Simulation summary

r2SCAN meta-GGA gives Zr4N (zirconium nitride) (space group Cmmm, No. 65) a formation energy of -0.80 eV per atom.
DFT (PBEsol) gives Ti2Co2Al intermetallic (space group Immm, No. 71) a formation energy of -0.46 eV per atom.
PET-OMAD-S (machine-learned potential) gives SrRhAl4Si2 (space group P4/mmm) a formation energy of -0.55 eV per atom.
HSE06 hybrid DFT predicts that IrGaO4 (iridium gallium oxide) (space group I41md, No. 109) has a formation energy of -1.13 eV per atom.